First-principles data

Crystal	Symmetry	Case	Method	DOS within ~0.4 eV of E$_F$ [states/eV per atom]
ordered ZrTe$_{0.5}$Se$_{0.5}$	No. 14	2 + 2 superlattice	r2SCAN-L	0.454